Q: What does DFT-HSE06 give for PtPdV6Si2Ge2 (Pm, #6) (remark: doubtful: it includes the strain energy of another functional's geometry)?
A: The ΔH_mix relative to PtPdV6Si4 (Pm) and PtPdV6Ge4 (Pm) is 3.241 meV/atom.